r2SCAN+rVV10 predicts that the reaction O-H* + HfCl4 → O-HfCl3* + HCl at a full inhibitor layer of butanethiol (bound by BuSH + OH* → C4H9S* + H2O; 3.1 per nm²), less one molecule per cell, on amorphous Ta$_2$O$_5$ with 4.7 OH/nm² (1.27 nm² cell) (remark: an unconfirmed saddle; one patch of a glass that a learned potential made; the slab has a lower form) has a reacting H···Cl separation at the transition state of 1.40 Å, a reacting Hf···O separation at the transition state of 2.05 Å, a reacting O···H separation at the transition state of 1.46 Å and a reacting Hf···Cl separation at the transition state of 2.75 Å.
LAK predicts that interstitial O in a Mo(110)/m-HfO$_2$(010)/Mo(110) stack (1.4 Å from the electrode's outer plane at interface 2, 9.4×10¹³ per cm²) (remark: one site in one model) has a number of electrons transferred from the defect to the electrode (Bader) of -0.90 and a QTAIM atomic charge of O of -1.36 e.
DFT (r2SCAN) gives a Ga atom (bonded to 4 O; 2.55 Å from the defect) at interstitial H (charge -1; as H on metal; nearest metals Ga at 1.6 Å, Ga at 2.5 Å, Ga at 2.5 Å, In at 2.9 Å and Ga at 3.2 Å) in amorphous In-Ga oxide (In:Ga = 1:1) (remark: such values missed their lab check; a learned potential made the glass; usually not the lowest form at this charge) a gallium-71 quadrupolar coupling C_Q of 17.6 MHz and a quadrupolar asymmetry of 0.55.
optB88-vdW//rev-vdW-DF2 predicts that Al(CH$_3$)-covered Ni(111) (0.85 nm² cell) (remark: not checked against measurements) has a mean reaction energy per adsorbate for forming the adlayer from Al(s), CH$_4$(g) and H$_2$(g), at 1.2 nm⁻² of -1.07 eV, a mean reaction energy per adsorbate for forming the adlayer from Al(s), CH$_4$(g) and H$_2$(g), at 3.5 nm⁻² of -1.10 eV, a mean reaction energy per adsorbate for forming the adlayer from Al(s), CH$_4$(g) and H$_2$(g), at 4.7 nm⁻² of -1.11 eV, a mean reaction energy per adsorbate for forming the adlayer from Al(s), CH$_4$(g) and H$_2$(g), at 5.9 nm⁻² of -1.13 eV, a mean reaction energy per adsorbate for forming the adlayer from Al(s), CH$_4$(g) and H$_2$(g), at 7.1 nm⁻² of -1.11 eV and a mean reaction energy per adsorbate for forming the adlayer from Al(s), CH$_4$(g) and H$_2$(g), at 8.3 nm⁻² of -1.07 eV.
r2SCAN + transition-state theory predicts that interstitial hydrogen in amorphous indium zinc oxide (In:Zn = 1:2) (156-atom sample no. 6) (remark: a learned potential made the glass; not checked against measurements) has a proton diffusivity relative to that of the deuteron at 100 °C of 2.7, a proton diffusivity relative to that of the deuteron at 200 °C of 1.8, a proton diffusivity relative to that of the deuteron at 300 °C of 1.5 and a proton diffusivity relative to that of the deuteron at 400 °C of 1.4.
scalar-relativistic MP2 predicts that the isolated neutral Si–Ag diatomic system (lowest electronic state found, relative to the separate atoms) (remark: not checked against measurements) has an interaction energy at a separation of 2 Å of -1.310 eV and an interaction energy at a separation of 2.2 Å of -1.834 eV.
HSE06 (partly with r2SCAN force constants) + T-matrix and Boltzmann transport gives the Cl$_\text{i}$ defect in Si-I (charge +1, no free-carrier scattering, 1e20 defects/cm³) (remark: the same calculation in r2SCAN missed its lab check on dopants that give free carriers; from a small supercell, whose images affect the defect strongly; rough, as an atom is too loosely held to be harmonic) an average phonon-defect relaxation rate 1/τ at 1 THz, force-constant change only of 0.012 ns⁻¹, an average phonon-defect relaxation rate 1/τ at 1.5 THz, force-constant change only of 0.074 ns⁻¹, an average phonon-defect relaxation rate 1/τ at 2 THz, force-constant change only of 0.48 ns⁻¹, an average phonon-defect relaxation rate 1/τ at 3 THz, force-constant change only of 80 ns⁻¹, an average phonon-defect relaxation rate 1/τ at 4 THz, force-constant change only of 80 ns⁻¹ and an average phonon-defect relaxation rate 1/τ at 6 THz, force-constant change only of 61 ns⁻¹.
harmonic transition-state theory on optB88-vdW//rev-vdW-DF2 gives the reaction AlBrI3* → AlI3* + Br* on Al-terminated Al3Ti(110) (remark: the same calculation in rev-vdW-DF2 missed its lab check on barriers) a log10 of the rate constant of the forward reaction in s⁻¹ at 200 °C of 3.0, a log10 of the rate constant of the forward reaction in s⁻¹ at 300 °C of 4.7, a log10 of the rate constant of the forward reaction in s⁻¹ at 400 °C of 5.9 and a log10 of the reverse rate coefficient in s⁻¹ per surface site at 300 °C, for unit coverages of the reacting species of -2.5.
DFT (PBEsol) gives Zr2Al3 in Fdd2 (r2SCAN structure, axes c < a < b) a ballistic conductance per unit area across the (001) plane of 0.479 ×10¹⁵ S/m², a ballistic conductance per unit area across the (100) plane of 0.355 ×10¹⁵ S/m², a ballistic conductance per unit area across the (010) plane of 0.295 ×10¹⁵ S/m², a ballistic conductance per unit area across the (110) plane of 0.332 ×10¹⁵ S/m², a ballistic conductance per unit area across the (101) plane of 0.441 ×10¹⁵ S/m² and a ballistic conductance per unit area across the (011) plane of 0.456 ×10¹⁵ S/m².
r2SCAN-D4/SMD//B3LYP-D4 predicts that the rupture of the Si–Br bond of the post-halogen-etch silicon model cluster Si(SiH$_3$)$_3$–Br by HF(aq) (2 further explicit waters, etchant at 1 mol/L, associative path) (remark: this method missed its lab check; the change with temperature is unreliable) has a log10(k$_{Eyring}$/s⁻¹) per bond at 80 °C with 1 mol/L etchant of 4.6.
PBE0-D3(BJ)//ωB97X-D3(BJ) gives H atom elimination from GeH$_2$I upon gas-phase electron capture to leave the GeHI⁻ anion (remark: not checked against measurements) a reaction threshold energy from thermochemistry at 0 K of 0.36 eV.
ωB97M-V/SMD//B3LYP-D4 with 12 explicit outer waters predicts that the formation of [Co(C$_7$H$_6$N$_2$)(H$_2$O)$_5$]²⁺ from [Co(H$_2$O)$_6$]²⁺ and C$_7$H$_6$N$_2$ in aqueous solution with release of H$_2$O (ligand, in any protonation state: benzimidazole) (remark: this method missed its lab check; the method's mean absolute error on like measurements is 1.8 log units) has a log K for binding at 25 °C of 4.5 and a ΔG°_rxn(25 °C) of -25.8 kJ/mol.